At the HSE06+D3 level, Pd2S6Te (No. 2) shows a calculated band gap E_g of 0.7 eV.